Computed values

formula & symmetry & system & method & remark & result \\
\hline
CuS & Cmcm, No. 63 & substitutional P on the S site (5-fold site), 5.56% P substitution & DFT (LDA) & - & lattice constant a 3.644 Å; lattice constant b 6.503 Å; lattice constant c 15.87 Å; mean distance from the doped site to its 5 nearest neighbours 2.181 Å; change in volume per atom 0.091 % \\
6H-LiBa₃Ru₂O₉ & - & substitutional Pt on the Ru site, site fraction 1/4 & DFT-PBE & not the ground state & lattice constant a 5.829 Å; lattice constant c 14.38 Å; mean distance from the doped site to its 6 nearest neighbours 2.008 Å; change in volume per atom 0.431 % \\
AgInSTe & R3m & - & DFT-PBEsol & - & lattice constant a 3.961 Å; lattice constant c 19.93 Å; density 7.036 g/cm³; mean distance to the nearest neighbour 2.758 Å; shortest distance between two atoms 2.706 Å \\
ordered Hf₀.₅Ti₀.₅H₂ & R3̄m, No. 166 & substitutional Fe on the Ti site, site fraction 1/4 & DFT-PBE & - & lattice constant a 3.220 Å; lattice constant c 15.69 Å; mean distance from the doped site to its 8 nearest neighbours 1.834 Å; change in volume per atom -2.954 % \\
rock-salt TiN & Fm-3m & S substituting for N, 6.25% S & DFT-PBE & - & lattice constant a 4.301 Å; mean distance from the doped site to its 6 nearest neighbours 2.339 Å; change in volume per atom 3.819 % \\
Na₃Cu₂F₅ & I4/mmm, No. 139 & - & DFT-PBEsol & - & lattice constant a 3.370 Å; lattice constant c 21.56 Å; density 3.949 g/cm³; mean distance to the nearest neighbour 2.093 Å; shortest distance between two atoms 1.980 Å \\
CaF2 & Fm-3m & O substituting for F, 1 in 16 & DFT-PBEsol & - & lattice constant a 5.411 Å; mean distance from the doped site to its 4 nearest neighbours 2.355 Å; change in volume per atom 0.635 % \\
ordered HfSSe₀.₅Te₀.₅ & Pm, No. 6 & - & rev-vdW-DF2 & - & lattice constant a 6.261 Å; lattice constant b 3.716 Å; lattice constant c 6.444 Å \\
Pb₃C₂Ge & P3m1, No. 156 & - & DFT-PBE & - & lattice constant a 3.973 Å; lattice constant c 10.28 Å; density 8.488 g/cm³; mean distance to the nearest neighbour 2.392 Å; shortest distance between two atoms 2.290 Å \\
K₂MgH₄ & I4/mmm, No. 139 & substitutional Ca on the K site, 1-in-18 doping, with +3.6% equibiaxial strain parallel to (001) & DFT-PBEsol & - & lattice constant a 4.135 Å; lattice constant c 13.14 Å; mean distance from the doped site to its 9 nearest neighbours 2.523 Å; change in volume per atom -0.242 % \\
ordered Sc₀.₇₅In₀.₂₅N & I4/mmm, No. 139 & substitutional Ti on the Sc site (site 2 of 2), site fraction 1/12 & DFT-PBE & - & lattice constant a 4.547 Å; lattice constant c 9.125 Å; mean distance from the doped site to its 6 nearest neighbours 2.172 Å; change in volume per atom -1.189 % \\
NbMoS₂Se₂ & P6̄m2, No. 187 & substitutional Fe on the Mo site, site fraction 1/4 & PBE+D3(BJ) & - & lattice constant a 3.284 Å; lattice constant c 12.10 Å; mean distance from the doped site to its 6 nearest neighbours 2.431 Å; change in volume per atom -1.199 % \\
MnFe₂Co₆Si₃ & I4/mmm, No. 139 & - & DFT-PBE & - & lattice constant a 3.980 Å; lattice constant c 16.91 Å \\
Pd₅NiTe₆ & P3̄m1, No. 164 & substitutional Bi on the Te site (site 2 of 3), 5.56% Bi substitution & DFT-PBE & - & lattice constant a 4.191 Å; lattice constant c 16.99 Å; mean distance from the doped site to its 6 nearest neighbours 2.868 Å; change in volume per atom 0.317 % \\
LiRhAl₂ & Fm3̄m, No. 225 & substitutional Ge on the Al site, site fraction 1/16 & DFT-PBEsol & - & lattice constant a 6.001 Å; mean distance from the doped site to its 8 nearest neighbours 2.572 Å; change in volume per atom -0.049 % \\
Al₄Zr₂C₅ & R3̄m, No. 166 & substitutional Sn on the Al site (site 2 of 2), 8.33% Sn substitution & DFT-r2SCAN & - & lattice constant a 3.351 Å; lattice constant c 41.41 Å; mean distance from the doped site to its 4 nearest neighbours 2.190 Å; change in volume per atom 1.618 % \\